DFT results

PBEsol run on trigonal Sr₃Al₂MoO₉ (strontium aluminum molybdenum oxide) (P3̄m1) finished: E_f = -2.90 eV atom⁻¹
PBEsol run on monoclinic Al₆GaP₆Sb (Cm), substitutional mercury on the aluminum site (site 4 of 6), 1-in-18 replacement finished: energy of substitution = 0.81 eV
PBEsol run on hexagonal Y-Ru-Fe compound Y₂RuFe₃ (P6₃/mmc), substitutional zirconium on the yttrium site, 25% Zr doping finished: D(E) averaged from about 0.4 eV below to about 0.4 eV above EF = 1.047 states/eV per atom, spin polarization near EF = -15.07 %, total spin moment ms of the cell = 9.484 μ_B, largest single-site spin moment (m_max) = 1.783 μ_B
LDA run on tetragonal Fe-Co-Ni compound Fe₇Co₅Ni₂ (P4/mmm), substitutional aluminum on the cobalt site (site 2 of 3), 20% Al doping finished: D(E) averaged from about 0.4 eV below to about 0.4 eV above EF = 1.200 states/eV per atom, spin polarization near EF = -67.72 %, total spin moment ms of the cell = 25.39 μ_B, largest single-site spin moment (m_max) = 2.709 μ_B
r2SCAN run on monoclinic HfZr₃Pd₄Ge₄ (hafnium zirconium palladium germanide) (Cm) finished: density = 9.145 g/cm3, average nearest-neighbor distance ⟨dNN⟩ = 2.619 Å, lattice constant a = 15.27 Å, b-axis lattice constant = 4.285 Å, unit-cell edge length c = 7.419 Å, conventional-cell β = 119.1 deg
PBEsol run on orthorhombic Sc-Zn-Al compound Sc₆ZnAl₅ (Cmmm), neutral scandium vacancy (14-fold site), 36-atom simulation cell, with respect to the elemental phases finished: E_f = 1.83 eV
rMS-RPBEl run on monoclinic ZrTaSn₂Se₈ (zirconium tantalum tin selenide) (P2/m), two-dimensional (2D) nanosheet, 1L nanosheet finished: calculated bandgap = 0.00 eV
r2SCAN run on orthorhombic InAl₃N₄ (indium aluminum nitride) (Cmmm), neutral nitrogen vacancy (next to 4 Al and 2 In), supercell size: 32 atoms finished: calculated widest gap in the density of states around EF = 2.764 eV, calculated electronic gap between occupied and empty levels = 0.000 eV
LDA run on hexagonal Ni-Sn compound Ni₂Sn (P6₃/mmc), (101̄0)-oriented surface, 11.0 Å thick (remark: doubtful: it includes the strain energy of another functional's geometry) finished: E_surf = 1.91 J/m2
r²SCAN-L run on trigonal V₃TiC₂Ge₂ (P3m1), substitutional arsenic on the germanium site (6-fold site), 1-in-8 replacement finished: D(E) averaged from about 0.4 eV below to about 0.4 eV above EF = 0.580 states/eV per atom
MACE-MPA-0 (machine-learned potential) run on orthorhombic Zn₃Mg₂SSe₄ (Imm2), substitutional copper on the magnesium site (next to 4 Se), 1-in-10 replacement finished: energy of substitution = 2.16 eV
PBEsol run on tetragonal Sc-Pd-In compound Sc₃Pd₁₂In (P4/mmm) finished: bulk modulus K = 169 GPa